Computed values

- monoclinic In<sub>5</sub>P<sub>2</sub>As<sub>2</sub>Sb (0 1 0) surface (space group Cm, #8), 8.6 Å thick film: r2SCAN surface energy σ 0.56 J m-2